Simulation summary

compound & space group & method & result & experimental value \\
\hline
SnRu3C & Pm-3m, cubic & r2SCAN & density 10.69 g/cm³; DOS at the Fermi level 0.265 per eV per atom & - \\
TaSbO4 & P-1, triclinic & r2SCAN & density 7.32 g/cm³; cohesive energy Ec 6.02 eV per atom & TaSbO4 (stibiotantalite, Pna21): density = 7.46 g/cm³ \\
Ag3CuS2 & I41/amd & r2SCAN & density 6.82 g/cm³; formation energy ΔEcp relative to the most competing phases 31 meV per atom; cohesive energy Ec 3.20 eV per atom & density = 6.78 g/cm³ (jalpaite, X-ray density) \\
AgTeO2(NO3) & Pbcn & r²SCAN+rVV10 & density 5.38 g/cm³; formation energy ΔEcp relative to the most competing phases 19 meV per atom; cohesive energy Ec 3.73 eV per atom & - \\
CoLiP & P4/nmm, tetragonal & r2SCAN & density 4.10 g/cm³; cohesive energy Ec 3.88 eV per atom; DOS at the Fermi level 0.394 per eV per atom & - \\
Rb3TlF6 & R-3 & r2SCAN & density 4.56 g/cm³; formation energy ΔEcp relative to the most competing phases 15 meV per atom; cohesive energy Ec 3.60 eV per atom & - \\
sodium yttrium sulfide & R-3m, rhombohedral & r²SCAN+rVV10 & density 3.27 g/cm³; formation energy ΔEcp relative to the most competing phases -150 meV per atom; cohesive energy Ec 5.06 eV per atom & - \\
DyPrO2Te & P4/nmm, tetragonal & r2SCAN & density 7.52 g/cm³; formation energy ΔEcp relative to the most competing phases 14 meV per atom & - \\